Calculated properties

* (110)-oriented Zn₃Au₂Rh surface (P4/mmm), d_slab = 4.3 Å: PBEsol work function Φ 4.77 eV
* AuCuSn2 (P-3m1), (10-10) surface, 3.7 Å film: PBEsol work function Φ 4.41 eV
* (100)-oriented ordered Cd₀.₈Hg₀.₂O surface (C2/m), d_slab = 9.6 Å: PBEsol work function Φ 5.06 eV
* (11-20)-oriented Zn₂LaSrSi₂ surface (P-3m1), d_slab = 6.3 Å: r²SCAN work function Φ 3.62 eV